Calculated properties

PBE+D3(BJ) gives a 2D form of tetragonal CuSnO₂ (#99) (3 monolayers) (remark: doubtful) a work function of 4.91 eV.

DFT-LDA predicts that V substituting for Ti in Pb2ZrTiO6 (P4mm) (1 in 4) has a net spin moment of the cell of 1 μB.

GGA-PBEsol predicts that gallium replacing silicon in beta-silicon nitride (1 out of 12) has a lattice constant a of 7.681 Å, a lattice constant c of 2.930 Å, a mean distance from the doped site to its 4 nearest neighbours of 1.871 Å and a change in volume per atom of 2.192 %.

HSE predicts that B1 lead sulfide has a computed band gap of 0.86 eV. Experiment gives it a band gap of 0.4 eV (galena).

GGA-PBE predicts that delafossite PdCoO₂ (#166) (remark: doubtful) has a density of states within about 0.2 eV of the Fermi level of 0.155 states/eV per atom.

GGA-PBEsol gives NbTa3Se8 (C2/m) a volume of 21.4 Å³/atom.

GGA-PBE gives the (110) surface of WGe2 (I4/mmm) (9.5 Å film) a work function of 4.42 eV.

HSE gives phosphorus replacing sulfur (site 2 of 4) in trigonal Mg₆S₄SeTe (#156) (1 out of 16) (remark: doubtful: a missing or small moment may come from starting with too little spin, or none) a net spin moment of the cell of 0.000 μB and a largest spin moment on one atom of 0.005 μB.

PET-OMat-S (machine-learned potential) predicts that a 2D form of ordered Hf₀.₅Zr₀.₅PtSe₄ has an energy of formation of -0.81 eV/atom.

rSCAN gives phosphorus replacing selenium (site 2 of 3) in trigonal Hf₂ZrSe₆ (#164) (x_P = 16.7%) (remark: doubtful) a net spin moment of the cell of 0.149 μB and a largest spin moment on one atom of 0.049 μB.

AM05 predicts that a neutral cesium vacancy in cubic Cs₂ScAgCl₆ (#225) (30-atom supercell, elemental reference states) (remark: doubtful: it includes the strain energy of another functional's geometry) has a defect formation energy of 5.47 eV.

GGA-PBEsol gives a neutral niobium-on-titanium antisite in trigonal TiNbAlC (#164) (32-site supercell) a mean outward shift of the defect site's first shell of neighbours of 0.018 Å and a largest shift of a host atom of 0.026 Å.

PET-OMat-S (machine-learned potential) gives orthorhombic LiCuHgI₄ (#16) a shear modulus (Hill average) of 6.56 GPa, a Young's modulus (Hill average) of 17.03 GPa, a highest zone-centre vibration of the computed cell of 282.1 cm⁻¹, an energy of mixing from Cu2HgI4 and Li2HgI4 in the P-42m structure of 0.967 meV/atom, a Poisson's ratio (Hill average) of 0.298 and a longitudinal speed of sound in a polycrystal of 2.117 km/s.

GGA-PBE predicts that arsenic replacing sulfur in hexagonal zinc sulfide (1 out of 18) (remark: doubtful: the moment doesn't fit the electron count, so bands are partly filled on this k-mesh) has a net spin moment of the cell of 0.788 μB and a largest spin moment on one atom of 0.142 μB.

GGA-PBEsol gives fcc nickel hydride a density of states within about 0.4 eV of the Fermi level of 0.547 states/eV per atom.

PET-OMat-S+D3(BJ) (machine-learned potential) gives ScSbSe2Te (R3m) a lowest optical phonon at the zone centre (negative if imaginary) of 53.81 cm⁻¹.

HSE06@PBE gives orthorhombic aluminum tantalate (#65) a computed band gap of 3.79 eV.

MACE-MPA-0 (machine-learned potential) predicts that hexagonal Mg₂Ni has an energy of formation of -0.17 eV/atom. In experiments on it, the formation enthalpy is -51.9 kJ/mol.

GGA-PBEsol predicts that tin replacing cadmium in tetragonal ordered PtCd₀.₅Zn₀.₅ (#123) (1 out of 8) has a lattice constant a of 2.909 Å, a lattice constant c of 7.267 Å, a mean distance from the doped site to its 12 nearest neighbours of 2.882 Å and a change in volume per atom of 0.321 %.

PW91 predicts that a (112̄0)-oriented surface of rhombohedral ordered Mg₀.₄Zn₀.₆S₀.₆Se₀.₄ (#160) (5.9 Å thick layer) (remark: doubtful: it includes the strain energy of another functional's geometry) has a surface energy of 0.50 J/m2.

GGA-PBEsol predicts that monoclinic Zn₃Si₂GeN₆ (#12) has a longitudinal speed of sound in a polycrystal of 7.847 km/s, a transverse speed of sound in a polycrystal of 4.271 km/s and an elastic Debye temperature of 685.0 K.

HSE predicts that the (100) surface of GeSc2Se2Te2 (Imm2) (5.6 Å film) has an electron affinity of 3.68 eV.

r²SCAN predicts that monoclinic Ge₃Sb₂SeS₂Te₃ (#8) has a volume of 28.7 Å³/atom.

TPSS predicts that tetragonal titanium nitride (#139) has a density of states within about 0.4 eV of the Fermi level of 0.422 states/eV per atom.